Compound & Case & Functional & Remark & Result \\
\hline
proton dissociation step [Cd(NH$_{2}$OH)(H$_{2}$O)$_{5}$]^2+ <=> [Cd(NH$_{2}$OH)(OH)(H$_{2}$O)$_{4}$]^+ + H^+ in water & ligand, in any protonation state: hydroxylamine & DLPNO-CCSD(T)/CBS//B3LYP-D4 plus ωB97M-V/SMD solvation with no outer waters and a literature proton hydration energy & the same calculation in ωB97M-V/SMD missed its lab check; the method's mean absolute error on like measurements is 4.4 log units & pK_a at 25 °C 8.0 \\
the aqueous equilibrium [In(C6H4O2)(H2O)4]⁺ ⇌ [In(C6H4O2)(OH)(H2O)3] + H⁺ & ligand, in any protonation state: catecholate & PBE0-D3(BJ)/SMD//B3LYP-D4 with no outer waters and a literature proton hydration energy & the same calculation in ωB97M-V/SMD missed its lab check; the method's mean absolute error on like measurements is 4.1 log units & pK_a at 25 °C 4.5 \\
the aqueous equilibrium [Mn(HO2)(H2O)5]⁺ ⇌ [Mn(HO2)(OH)(H2O)4] + H⁺ & ligand, in any protonation state: peroxide & LC-ωPBE-D3(BJ)/SMD//B3LYP-D4 with no outer waters and a literature proton hydration energy & the same calculation in ωB97M-V/SMD missed its lab check; the method's mean absolute error on like measurements is 4.1 log units & pK_a at 25 °C 14.7 \\
aqueous deprotonation reaction [Ru(C$_{2}$O$_{4}$)(H$_{2}$O)$_{4}$]⁺ → [Ru(C$_{2}$O$_{4}$)(OH)(H$_{2}$O)$_{3}$] + H⁺ & ligand, in any protonation state: oxalate & PBE0-D3(BJ)/SMD//B3LYP-D4 with 12 explicit outer waters & the same calculation in ωB97M-V/SMD missed its lab check; the method's mean absolute error on like measurements is 2.2 log units & pK_a at 25 °C 3.9 \\
dissociation of H$_{3}$P$_{2}$O$_{7}$⁻ into H⁺ and H$_{2}$P$_{2}$O$_{7}$²⁻ in water & ligand, in any protonation state: pyrophosphate & PBE0-D3(BJ)/SMD//B3LYP-D4 with no outer waters and a literature proton hydration energy & the same calculation in ωB97M-V/SMD missed its lab check; the method's mean absolute error on like measurements is 3.8 log units & pK_a at 25 °C 3.3 \\
the aqueous equilibrium H2O2 ⇌ HO2⁻ + H⁺ & ligand, in any protonation state: peroxide & PBE0-D3(BJ)/SMD//B3LYP-D4 with no outer waters and a literature proton hydration energy & the same calculation in ωB97M-V/SMD missed its lab check; the method's mean absolute error on like measurements is 3.8 log units & pK_a at 25 °C 19.9 \\
the aqueous equilibrium [Sb(OH)2(H2O)2]⁺ ⇌ [Sb(OH)3] + H2O + H⁺ & - & ωB97M-V/SMD//B3LYP-D4 with no outer waters and a literature proton hydration energy & this method missed its lab check; the method's mean absolute error on like measurements is 4.1 log units & pK_a at 25 °C -4.8; standard Gibbs free energy of reaction at 25 °C -27.6 kJ mol⁻¹ \\
aqueous equilibrium [Ni(OH)3(H2O)3]⁻ ⇌ [Ni(OH)4]²⁻ + 2 H2O + H⁺ & - & r2SCAN-D4/SMD//B3LYP-D4 with no outer waters and a literature proton hydration energy & the same calculation in ωB97M-V/SMD missed its lab check; the method's mean absolute error on like measurements is 4.0 log units & pK_a at 25 °C 16.9 \\
loss of H⁺ from C$_{2}$H$_{3}$N$_{3}$ to give C$_{2}$H$_{2}$N$_{3}$⁻ in water & ligand, in any protonation state: 1,2,3-triazole & r2SCAN-D4/SMD//B3LYP-D4 with 12 explicit outer waters & the method's mean absolute error on like measurements is 2.0 log units & pK_a at 25 °C 7.2 \\
the aqueous equilibrium C7H5O3⁻ ⇌ C7H4O3²⁻ + H⁺ & ligand, in any protonation state: salicylate & ωB97M-V/SMD//B3LYP-D4 with 12 explicit outer waters & the method's mean absolute error on like measurements is 1.1 log units & pK_a at 25 °C 11.8; standard Gibbs free energy of reaction at 25 °C 67.4 kJ mol⁻¹ \\
proton dissociation step [Mn(C$_{3}$H$_{4}$N$_{2}$)(H$_{2}$O)$_{5}$]^2+ <=> [Mn(C$_{3}$H$_{4}$N$_{2}$)(OH)(H$_{2}$O)$_{4}$]^+ + H^+ in water & ligand, in any protonation state: imidazole & PBE0-D3(BJ)/SMD//B3LYP-D4 with no outer waters and a literature proton hydration energy & the same calculation in ωB97M-V/SMD missed its lab check; the method's mean absolute error on like measurements is 4.1 log units & pK_a at 25 °C 12.7 \\
aqueous deprotonation reaction [Ni(OH)$_{2}$(H$_{2}$O)$_{4}$]⁺ → [Ni(OH)$_{3}$(H$_{2}$O)$_{3}$] + H⁺ & - & ωB97M-V/SMD//B3LYP-D4 with no outer waters and a literature proton hydration energy & this method missed its lab check; the method's mean absolute error on like measurements is 4.1 log units & pK_a at 25 °C 3.7; standard Gibbs free energy of reaction at 25 °C 21.3 kJ mol⁻¹ \\
loss of H⁺ from [CrCl$_{4}$(H$_{2}$O)$_{2}$]⁻ to give [CrCl$_{4}$(OH)(H$_{2}$O)]²⁻ in aqueous solution & - & ωB97M-V/C-PCM//B3LYP-D4 with no outer waters and a literature proton hydration energy & the same calculation in ωB97M-V/SMD missed its lab check & pK_a at 25 °C 6.9 \\
loss of H⁺ from H$_{2}$S$_{2}$O$_{3}$ to give HS$_{2}$O$_{3}$⁻ in water & ligand, in any protonation state: thiosulfate & r2SCAN-D4/SMD//B3LYP-D4 with no outer waters and a literature proton hydration energy & the same calculation in ωB97M-V/SMD missed its lab check; the method's mean absolute error on like measurements is 3.4 log units & pK_a at 25 °C -10.4 \\
[NbF$_{4}$(OH)(H$_{2}$O)] = [NbOF$_{4}$(H$_{2}$O)]⁻ + H⁺ in aqueous solution & - & LC-ωPBE-D3(BJ)/SMD//B3LYP-D4 with no outer waters and a literature proton hydration energy & the same calculation in ωB97M-V/SMD missed its lab check; the method's mean absolute error on like measurements is 4.1 log units & pK_a at 25 °C -4.6 \\
[TaF$_{4}$(OH)(H$_{2}$O)] = [TaF$_{4}$(OH)$_{2}$]⁻ + H⁺ in aqueous solution & - & PBE0-D3(BJ)/SMD//B3LYP-D4 with no outer waters and a literature proton hydration energy & the same calculation in ωB97M-V/SMD missed its lab check; the method's mean absolute error on like measurements is 4.1 log units & pK_a at 25 °C -1.4 \\